Simulation summary

## corundum (alumina), complex formed by the Al vacancy and a substitutional Si impurity at the Al site
HSE06 hybrid DFT results
remark: Si_Al–v_Al(+3) can rearrange into a lower defect; the host may rearrange around Si_Al–v_Al(+3); Si_Al–v_Al(+2) can rearrange into a lower defect; the host may rearrange around Si_Al–v_Al(+2); Si_Al–v_Al can rearrange into a lower defect
transition level above valence band (+3/+2): 0.20 eV
transition level below conduction band (+3/+2): 7.90 eV

## BaBPO5 (space group P3221), Be on B's site
r2SCAN with HSE06 band edges results
remark: further charges may be stable
transition level above valence band (0/-1): 1.74 eV
transition level below conduction band (0/-1): 5.79 eV

## ordered In₀.₂₅Al₀.₇₅Sb (space group P-43m), substitutional C impurity at the Sb site
r2SCAN+rVV10 with HSE06 band edges results
transition level above valence band (0/-1): 0.05 eV
transition level below conduction band (0/-1): 1.46 eV

## LaV3O9 (space group P21/m), interstitial H
HSE06 hybrid DFT results
transition level above valence band (+1/0): 2.09 eV
transition level below conduction band (+1/0): 2.11 eV